## Me2NH/IrO2(110) (clean surface), coverage 0.83 per nm², intact
vdW-DF2 results
remark: the thin slab distorts
shortest bond from adsorbate N to surface Ir: 2.19 Å